{"formula": "melt-quenched amorphous In28.57Zn14.29O57.14", "xc": "r²SCAN+rVV10", "remark": "a learned potential made the glass", "harmonic heat capacity (500 K) [J/(g K)]": 0.446, "harmonic heat capacity (600 K) [J/(g K)]": 0.457}
{"formula": "melt-quenched amorphous 43.8TiO2-37.9HfO2-18.3Al2O3 (mol%)", "xc": "r²SCAN+rVV10", "remark": "a learned potential made the glass", "harmonic heat capacity (500 K) [J/(g K)]": 0.549, "harmonic heat capacity (600 K) [J/(g K)]": 0.571}
{"formula": "melt-quenched amorphous Si0.56Ca0.44O0.932N0.419", "xc": "r²SCAN+rVV10", "remark": "a learned potential made the glass", "harmonic heat capacity (100 K) [J/(g K)]": 0.267, "harmonic heat capacity (150 K) [J/(g K)]": 0.420, "harmonic heat capacity (200 K) [J/(g K)]": 0.542, "harmonic heat capacity (250 K) [J/(g K)]": 0.639, "harmonic heat capacity (300 K) [J/(g K)]": 0.717, "harmonic heat capacity (400 K) [J/(g K)]": 0.828}
{"formula": "amorphous Ni61Au22B17", "xc": "DFT-r2SCAN", "remark": "a learned potential made the glass; the alloy has partly unmixed", "density [g/cm³]": 11.6}